Calculated properties

[DFT (PBEsol)] HgCd2 (001) [I4/mmm], 13.0 Å thick (remark: doubtful): density of electronic states g(E) within roughly 0.2 eV on either side of the Fermi level = 0.445 states/eV per atom
[DFT (PBEsol)] K6AsBi [P-6m2] (remark: doubtful: the gap is so narrow that the bands may be crossed or inverted): computed band gap = 0.07 eV
[r2SCAN meta-GGA] Zr3Au2In [P4/mmm]: enthalpy of formation = -0.51 eV per atom
[r2SCAN meta-GGA] SrCaAuAl [Amm2], (110) surface, 9.4 Å film: mean nearest-neighbour distance = 2.862 Å, film thickness t from the outermost nuclear positions = 8.098 Å, minimum distance between any two atoms = 2.538 Å
[MS-B86bl] Mg2GaAl2 (001) [P2/m], 6.9 Å thick: work function φ = 3.97 eV
[r2SCAN meta-GGA] Ta6Al7 (10-11) [R-3m], 4.4 Å thick: surface energy = 2.22 J/m2
[HISS] Rb2VCl3F (100) [Immm], 10.5 Å thick (remark: not the ground state): IP = 4.84 eV
[HSE06 hybrid DFT] SrZn3 [R-3m]: density of electronic states g(E) within roughly 0.2 eV on either side of the Fermi level = 0.386 states/eV per atom, average Fermi velocity = 8.095 10⁵ m/s
[optB86b-vdW] Ti3Co2Cu [P4/mmm]: density of electronic states g(E) within roughly 0.2 eV on either side of the Fermi level = 1.204 states/eV per atom, largest local magnetic moment (spin contribution) = 0.000 μB
[r2SCAN meta-GGA] Ge5Si [C2/m]: a-axis lattice constant = 13.19 Å, b-axis lattice constant = 3.984 Å, lattice constant c = 11.25 Å
[HSE06 hybrid DFT] Hf4ZrS8Te2, neutral Zr on the Hf site (5-fold site) in a sheet, 30-atom supercell: computed widest band gap in the vicinity of the Fermi level = 0.699 eV, computed energy gap between occupied and unoccupied states = 0.699 eV
[DFT-LDA] rhodium monoarsenide, (100)-cut slab, roughly 11 Å in thickness, outermost As sites occupied by P: work function φ = 5.42 eV
[r2SCAN meta-GGA] VZnPt7 [Imm2]: enthalpy of formation = -0.38 eV per atom
[r2SCAN+SOC] CaHfIrGa [F-43m]: mh* (harmonic average over directions) = 0.511 mₑ
[r2SCAN meta-GGA] Na2MnSnSe4 [P-4]: a-axis lattice constant = 6.768 Å, lattice constant c = 10.19 Å
[DFT (PBEsol)] Ca3Zn9In2Ga [Fmm2]: enthalpy of formation = -0.24 eV per atom